Computed values

HF attack on Si(OH)2F-CH2SiH3 (a cluster representing SiC or SiCO) in water leading to Si–C cleavage, 3 additional explicit water molecules, 1 M etchant, direct pathway without adduct formation by DLPNO-CCSD(T)/CBS//B3LYP-D4 plus ωB97M-V/SMD solvation (remark: this method missed its lab check) → largest free energy barrier at 25 °C measured from the reactants or any preceding minimum 162.8 kJ/mol, base-10 logarithm of the per-bond Eyring rate in s⁻¹ at 25 °C and an etchant concentration of 1 mol L⁻¹ -15.7
OH⁺ + Fe(OH) + 2e⁻ fragmentation channel of gas-phase Fe(OH)2 under electron impact by ωB97M-V//ωB97X-D3(BJ) (remark: not checked against measurements; a ground state's spin is unsure) → thermochemical threshold E_th(0 K) 17.64 eV
a-InGaZnO (In:Ga:Zn = 4:1:1), In atom (bonded to 6 O at 2.06 to 2.44 Å), pristine structure from quench run 1 by r2SCAN meta-GGA (remark: such values missed their lab check, which had only other elements; a learned potential made the glass) → ¹¹⁵In NMR quadrupolar coupling parameter C_Q -244 MHz, asymmetry parameter η of the electric field gradient tensor 0.27
gas-phase dissociative ionization e⁻ + Ti(OMe)3 → Ti(OMe)2⁺ + OCH3 + 2 e⁻ by CCSD(T)//ωB97X-D3(BJ) (remark: not checked against measurements) → thermochemical threshold E_th(0 K) 11.21 eV
bare tungsten(110), reaction Ru(EtCp)2 → Ru(EtCp)* + EtCp* (Ru(EtCp)2 = bis(ethylcyclopentadienyl)ruthenium) at a full inhibitor layer of butylphosphonic acid (bound by BuPO3H2 → PC4H10O3* + ½ H2; 5.4 per nm²), 10 Pa gas pressure, 1.48 nm² cell by transition-state theory on optB88-vdW//r2SCAN+rVV10 (remark: not checked against measurements; a surface atom is drawn up, over an unknown barrier; from a constrained structure, not a true saddle; its electronic state is in doubt; the final products' energy is unknown; with estimated vibrations) → lg(r_net / s⁻¹) per site, competing pathways excluded, T = 150 °C -101.8, lg(r_net / s⁻¹) per site, competing pathways excluded, T = 250 °C -82.7, lg(r_net / s⁻¹) per site, competing pathways excluded, T = 350 °C -69.7
α-cristobalite SiO2(101) at a single-silanol coverage of 4.9 groups/nm², etch step (*O)SnF3 + HF(g) + H2O(g) → *OH + H2O(g) + SnF4(g) (HF breaking the last Sn-O back bond, with H2O as the proton's relay; once the site has reacted with 2 HF; Sn in place of the reacting Si atom; the site also has a dative bond to *OH), simulation box with 1.63 nm² in-plane area by HSE06-D3(BJ)//r2SCAN+rVV10 (remark: r2SCAN+rVV10 missed its lab check on barriers; a barrierless path may exist; a higher saddle may lie on the way; the saddle covers only a later part of the step) → E(TS) − E(separated reactants) -0.41 eV
Al(C2H5)2F* on Al-terminated RuAl(100) by rev-vdW-DF2 → minimum Al(ads)-Al(surf) bond distance 2.62 Å, minimum bond length from adsorbed-species aluminum to surface ruthenium 2.64 Å, minimum bond length from adsorbed-species carbon to surface aluminum 2.34 Å, minimum bond length from adsorbed-species fluorine to surface aluminum 1.85 Å, max. Al-C bond length (adsorbate) 2.11 Å, longest intra-adsorbate C-C bond length 1.54 Å
amorphous indium-gallium oxide (1:5 In:Ga), In atom (bonded to 5 O; 2.52 Å from the defect) at interstitial H (charge -1; as H on metal; nearest metals Ga at 1.5 Å, Ga at 2.5 Å, In at 2.5 Å, Ga at 3.0 Å and Ga at 3.2 Å) by r2SCAN meta-GGA (remark: such values missed their lab check, which had only other elements; a learned potential made the glass; usually not the lowest form at this charge; includes a lasting rearrangement of the glass) → ¹¹⁵In NMR quadrupolar coupling parameter C_Q -129 MHz, asymmetry parameter η of the electric field gradient tensor 0.69
β-Si3N4(0001) surface terminated with 6.0 OH nm⁻² and 6.0 NH nm⁻², reaction RuCpEt(CO)2 → Ru(C5H5)Et(CO)* + CO (RuCpEt(CO)2 = dicarbonyl(cyclopentadienyl)(ethyl)ruthenium), 1.50 nm² of surface per supercell by rev-vdW-DF2//r2SCAN+rVV10 (remark: not checked against measurements; the slab has a lower form) → reaction energy to the adsorbed products, relative to the separated reactants 1.21 eV, overall reaction energy, separated reactants to separated products 1.26 eV, product desorption energy 0.05 eV
clean Si(001)-(2×1) surface, band of the Si-H stretch of SiH2 bonded to Cl and Si (2 modes per cell) at the reacting site after the step SiH3Cl(g) → SiH2Cl* + H* (at the two atoms of one dimer (bare Si and bare Si)), computational cell 2.4 nm² in area by r2SCAN+rVV10 (remark: not checked against measurements; this method's intensities are noisy on Si and Ge, and weak ones by twofold or more; the product may have lower forms) → per-cell infrared absorption intensity for light polarized normal to the surface 33 km/mol
neutral O atom interacting with a neutral I atom in vacuum, most stable electronic state found by scalar-relativistic r2SCAN → energy of the highest occupied orbital at an internuclear distance of 0.2 Å -2.45 eV, energy of the highest occupied orbital at an internuclear distance of 0.25 Å -2.60 eV, energy of the highest occupied orbital at an internuclear distance of 0.3 Å -3.01 eV, energy of the highest occupied orbital at an internuclear distance of 0.35 Å -3.90 eV, energy of the highest occupied orbital at an internuclear distance of 0.4 Å -4.30 eV, energy of the highest occupied orbital at an internuclear distance of 0.45 Å -3.91 eV
pristine NiSi(010) in the Pnma setting with b as the smallest lattice parameter, surface Ni atom (bonded to 4 Si, and to N of the adsorbate; level with the adsorbate-free surface's top heavy atom) beside adsorbed atomic N, areal coverage of 0.89 per square nanometer by r2SCAN ΔSCF on r2SCAN+rVV10 geometries (remark: its lab check passed, but had no case like this; the thin slab distorts; the surface is metastable, as it has a lower form) → ΔE_B(Ni 2p3/2) relative to the substrate line -1.02 eV, initial-state component of the Ni 2p3/2 binding energy shift with respect to the substrate line -0.88 eV, ΔBE_final(Ni 2p3/2) vs. substrate peak -0.14 eV
fcc Rh, crystal structure from r2SCAN by LAK + Boltzmann transport with a constant mean free path (remark: not checked against measurements) → transverse Lorentz-force magnetoresistance Δρ/ρ (mean over three axes, B × MFP = 100 T nm) 0.93 %, transverse Lorentz-force magnetoresistance Δρ/ρ (mean over three axes, B × MFP = 1000 T nm) 21 %, longitudinal Lorentz-force magnetoresistance Δρ/ρ_0 (three-axis mean, B × mean free path = 100 T nm) 0.65 %, longitudinal Lorentz-force magnetoresistance Δρ/ρ_0 (three-axis mean, B × mean free path = 1000 T nm) 11 %
the reaction Ir(CH2CHCH2)* + O* → Ir* + CH2CH(CH2)O* on Ir(111) by r2SCAN+rVV10//rev-vdW-DF2 (remark: the same calculation in rev-vdW-DF2 missed its lab check; the saddle is only one stage's, and another may be higher; DFT didn't follow the whole path) → activation barrier from reactants adsorbed at infinite separation 1.78 eV
Cu self-diffusion along the Σ11 (332)[1-10] symmetric tilt grain boundary in fcc Cu by r2SCAN meta-GGA (remark: this method missed its lab check) → copper vacancy migration barrier in the [1-10] direction 0.52 eV, copper vacancy migration barrier in the [11-3] direction 0.83 eV, Cu self-interstitial E_m ∥ [1-10] 0.40 eV, Cu self-interstitial E_m ∥ [11-3] 1.24 eV
ferroelectric o-phase (Pca21) HfO2 (001) layer between two grounded B-terminated TiB2 (0001) contacts, thickness 8 cation planes, AlB2-structured TiB2 strained in plane to the ferroelectric, atomically sharp interfaces, monodomain, polarization with respect to the cubic fluorite phase by PBEsol with a finer k-mesh on r2SCAN+rVV10 geometries (remark: the same calculation in HSE06 missed its lab check) → E_C − E_F at the interface that the polarisation points away from 2.18 eV, electron SBH at the interface on the head side of the polarization vector 2.65 eV, Φ_p (P pointing away from the interface) 2.30 eV, hole Schottky barrier height with polarization pointing toward the interface 1.83 eV